Bi-IV; HSEsol; theoretical bandgap energy: 0.00 eV [experiment: Bi (phase not stated): band gap = 0.8 eV (monolayer, planar honeycomb bonded to SiC(0001), topologically nontrivial gap)]